Simulation summary

We ran MS2 on a sheet of Bi2Te3 (+1% biaxial strain in its plane) and found that its ionization energy is 5.53 eV. We ran HSEsol on a sheet of ZrSn2S3Se3 (on the lattice of TiSn2S3Se3) (remark: doubtful) and found that its ionization energy is 6.59 eV. We ran HSEsol on a 2D sheet of SnPtTe4 and found that its ionization energy is 5.10 eV. We ran HSE06+D3(BJ) on a 2D sheet of Tl2AlGaSe2Te2 (remark: doubtful) and found that its ionization energy is 5.95 eV.